First-principles data

## Ti2VSi2Ge (Cmmm), (010) surface, 8.6 Å film
r2SCAN+rVV10 results
density of states N(E) averaged over approximately E<sub>F</sub> ± 0.2 eV: 0.636 states/eV per atom

## BaNbAs (P4/nmm, #129), neutral As-on-Nb antisite (AsNb), 24-atom cell, from the pure elements
PBEsol results
formation energy E<sub>f</sub>: 0.4 eV

## Au3GaAl2 (P21/m), neutral Au vacancy (next to 3 Al, 3 Au and 3 Ga), 24-atom cell, from the pure elements
PBEsol results
formation energy E<sub>f</sub>: 1.1 eV

## Ga3AlSb4 (P-4m2), Zn substituting for Ga (site 1 of 2), 1 in 12
r2SCAN results
lattice parameter a: 4.330 Å
cell length c: 12.33 Å
⟨d⟩ from the doped site to its 4 NNs: 2.621 Å
atomic volume change ΔΩ/Ω<sub>0</sub>: -0.322 %

## Ag7Cu3 (P4/mmm)
SOGGA results
density of states N(E) averaged over approximately E<sub>F</sub> ± 0.2 eV: 0.280 states/eV per atom

## Mn5CoNi4 (P4/m)
PBEsol results
net spin moment: 2.2 μB per atom

## manganese telluride (I-4m2, #119), substitutional Bi on the Te site (BiTe), 1 in 16
TASK results
largest on-site spin moment: 4.455 μB

## In7GaSe8 (Cm), sheet, 2 layers
MACE-MPA-0+D3(BJ) (machine-learned potential) results
cleaving energy: 0.3 J/m2

## Mg<sub>4</sub>CdTe<sub>5</sub> (R3m, #160)
PBEsol results
E<sub>f</sub>: -0.7 eV per atom

## YMoN<sub>3</sub> (C2/c, #15), (001) surface, 11.5 Å film
PBEsol results
calculated smallest direct gap: 1.457 eV

## enargite-type copper thiophosphate, substitutional Se on the S site (SeS) (site 1 of 3), 1 in 16
PBEsol results
ΔE<sub>sub</sub>: 0.5 eV

## NbPd<sub>4</sub> (I4/m, #87), (100) surface, 9.4 Å film
LDA results
density of states N(E) averaged over approximately E<sub>F</sub> ± 0.2 eV: 0.691 states/eV per atom

## Cs<sub>3</sub>MnI<sub>5</sub> (I4/mcm, #140), neutral vacant I site (VI) (next to 6 Cs), 36-atom cell
PBEsol results
calculated largest gap near E<sub>F</sub>: 2.239 eV
calculated energy gap between occupied and unoccupied states: 0.000 eV

## NbMo<sub>6</sub> (R-3m, #166)
PET-MAD-S 1.6 (machine-learned potential) results
E<sub>f</sub>: 0.0 eV per atom

## Cd<sub>4</sub>HgSeTe<sub>4</sub> (P1, #1), substitutional Ga on the Cd site (GaCd) (site 4 of 4), 1 in 12
HSE06 results
calculated largest gap near E<sub>F</sub>: 0.757 eV
calculated energy gap between occupied and unoccupied states: 0.000 eV

## Cu<sub>2</sub>In<sub>3</sub>Ga<sub>3</sub>P<sub>4</sub>S<sub>4</sub> (I222, #23)
SOGGA11 results
CuIn<sub>3</sub>P<sub>2</sub>S<sub>2</sub>–CuGa<sub>3</sub>P<sub>2</sub>S<sub>2</sub> mixing energy (P-4m2 endmembers as reference): 0.925 meV per atom